crystal  space group  case  functional  result
Ti4C3O  Cmmm  V_{C}^{0} defect, 4e site (0.25, 0.25, 0), under C-rich conditions  r2SCAN  formation energy E_f 0.98 eV
CeYb3S6(100) surface  P2_1/m  terminated by S over Yb  r2SCAN+rVV10  E_vac − EF 5.01 eV
SrSn0.625Zr0.375O3  Pnma  disordered solid solution  r2SCAN  formation energy -2.91 eV/atom
LaSb3Te6  P2_1/m  H_{i} defect, under the most favorable growth conditions for the defect  r2SCAN+rVV10 with HSE06 band edges  defect formation energy E^f for a mid-gap Fermi level 1.61 eV
Mg4Nb2O9  P-3c1  neutral Mg vacancy, site 4d at 1/3 2/3 0.31, Mg-rich  r2SCAN  defect formation energy without geometry optimisation 10.07 eV; Δμ_tot 2 Bohr magnetons
4H-ZnS  -  Fe_{Zn} defect, Wyckoff site 2a, x = 0, y = 0, z = 0  r2SCAN with HSE06 band edges  emission FWHM at 300 K for electron capture in charge state +1 0.30 eV
baddeleyite-type HfO2  -  H_{i}–In_{Hf} pair  HSE06  ε(+/0) − Ev 0.39 eV; Ec − ε(+/0) 5.30 eV; ε(0/2−) − Ev 4.36 eV; Ec − ε(0/2−) 1.33 eV
HfTe3(100) surface  P2_1/m  terminated by Te over Hf  r2SCAN+rVV10  Te surface-atom displacement along the outward normal, referenced to the slab center -0.02 angstrom